Pd2Pt4Cu3Zn3 in P4/mmm, no spin
functional: DFT (r2SCAN)
crystallographic density D_x: 13.94 g/cm3
energy of cohesion: 4.33 eV per atom
DOS(E_F): 0.31 per eV per atom

CsLiMn2As2 in Pmmn
functional: r²SCAN+rVV10
crystallographic density D_x: 4.77 g/cm3
energy above the convex hull of competing phases: 104 meV per atom
energy of cohesion: 3.16 eV per atom

La3SiBi2 in C2/m
functional: DFT (r2SCAN)
crystallographic density D_x: 6.90 g/cm3
energy above the convex hull of competing phases: 139 meV per atom
energy of cohesion: 4.51 eV per atom
DOS(E_F): 0.72 per eV per atom

KMnO₂ in P2₁/m
functional: r²SCAN+U+rVV10
crystallographic density D_x: 3.99 g/cm3

RbGaSn₂S₆ in P1
functional: r²SCAN+rVV10
crystallographic density D_x: 3.68 g/cm3
energy above the convex hull of competing phases: 24 meV per atom
energy of cohesion: 3.72 eV per atom

CaBe(OH)₄ in Cc
functional: r²SCAN+rVV10
crystallographic density D_x: 2.41 g/cm3

Y₄BiO₄Cl in Cmmm
functional: r²SCAN+rVV10
crystallographic density D_x: 5.91 g/cm3
energy of cohesion: 6.50 eV per atom

Cs₂CuMnBr₆ in Cmc2₁
functional: r²SCAN+U+rVV10
crystallographic density D_x: 4.70 g/cm3
energy above the convex hull of competing phases: 12 meV per atom

Pd₂IBrCl₂ in P1
functional: r²SCAN+rVV10
crystallographic density D_x: 5.37 g/cm3
energy above the convex hull of competing phases: 28 meV per atom
energy of cohesion: 2.91 eV per atom

CsVOS2 in C2/m
functional: DFT (PBE)
crystallographic density D_x: 2.57 g/cm3
energy above the convex hull of competing phases: 66 meV per atom
energy of cohesion: 4.48 eV per atom

FeRhSb₅Se in P1
functional: r²SCAN+rVV10
crystallographic density D_x: 7.57 g/cm3
energy above the convex hull of competing phases: 78 meV per atom
energy of cohesion: 3.66 eV per atom

Mn₂Pd in Pnma
functional: DFT (r2SCAN)
crystallographic density D_x: 8.11 g/cm3
energy above the convex hull of competing phases: 31 meV per atom
energy of cohesion: 3.85 eV per atom
DOS(E_F): 0.54 per eV per atom